formula, space group, theory, result
orthorhombic NaRbTe, "Pnma, orthorhombic", r2SCAN+rVV10, binding energy of the lowest excitonic state corrected for screening by lattice polarisation 0.0897 eV; phonon-screened radius of the lowest exciton 12.8 angstrom; 90th-percentile phonon energy weighted by contribution to ionic screening 22 meV; relative weakening of the lowest-lying exciton's binding by ionic polarisation 40 %; direct exciton binding energy relative to the highest polar optical phonon energy 4.03
RbTl3Br4, Pm-3m, DFT (r2SCAN), binding energy of the lowest excitonic state corrected for screening by lattice polarisation 0.0789 eV; phonon-screened radius of the lowest exciton 11.6 angstrom; relative weakening of the lowest-lying exciton's binding by ionic polarisation 52 %; 90th-percentile phonon energy weighted by contribution to ionic screening 15 meV; direct exciton binding energy relative to the highest polar optical phonon energy 5.20
AlAsO4, Cmmm, DFT (r2SCAN), binding energy of the lowest excitonic state corrected for screening by lattice polarisation 0.0574 eV; phonon-screened radius of the lowest exciton 10.3 angstrom; relative weakening of the lowest-lying exciton's binding by ionic polarisation 78 %; 90th-percentile phonon energy weighted by contribution to ionic screening 113 meV
monoclinic Na₂GeSe₃, "P2₁/c, monoclinic", r2SCAN+rVV10, binding energy of the lowest excitonic state corrected for screening by lattice polarisation 0.0715 eV; phonon-screened radius of the lowest exciton 12.6 angstrom; 90th-percentile phonon energy weighted by contribution to ionic screening 39 meV; relative weakening of the lowest-lying exciton's binding by ionic polarisation 44 %; direct exciton binding energy relative to the highest polar optical phonon energy 1.84